First-principles data

the reaction CH2C(CH2)NH* → CH2C(CH2)N* + H* on Hf/N-terminated HfN(100) by rev-vdW-DF2 → breaking N-H bond distance at the TS 1.59 angstrom, transition-state imaginary-mode wavenumber with immobile slab atoms, sign dropped 1232 cm-1, Bader charge on the adsorbate in the transition state (net) -1.74 e, E$_{ZPE}$(TS) − E$_{ZPE}$(IS) -0.19 eV
MoCl$_5$ adsorbed on amorphous Al$_2$O$_3$ with 7.2 F per nm², molecular adsorbate, areal density 0.90 nm⁻² by ωB97M-V//r²SCAN+rVV10 (remark: not checked against measurements; one small patch, and a learned potential made the glass; the surface is metastable, as it has a lower form; at best metastable, as a reacted form is lower in r2SCAN+rVV10) → adsorbate binding energy E$_b$ (more negative = stronger binding) -1.51 eV
clean rhodium (111) surface, ordered monolayer of the carboxylic acid C13H10O2 (R-COOH → RCOO* + ½ H2, R = biphenyl-4-yl), molecules packed at 4.02 per nm², 2 to a cell by BEEF-vdW on rev-vdW-DF2 geometries (remark: not checked against measurements) → grafting energy per molecule from the vapour onto the ungrafted surface (favourable when negative) -1.10 eV, WF of the uncoated surface 5.36 eV
amorphous SiO$_2$ bearing 4.1 OH groups per square nanometer, C atom (in C12H28HfO4; bonded to H, O and 2 C; C-O 1.41 Å, C-C 1.52 Å; one of 3 alike) of reacted Hf(OiPr)4 (split into C9H21HfO3 (on O) and C3H7O (on Si)), adsorbed at a surface density of 0.34 × 10¹⁴ per cm² by PBEsol ΔSCF on r²SCAN+rVV10 geometries (remark: not checked against measurements; one small patch, and a learned potential made the glass; the surface is metastable, as it has a lower form; other products may be lower) → core-level C 1s binding-energy shift (relative to C bonded to H, O and 2 C in gaseous Hf(OiPr)4) -0.11 eV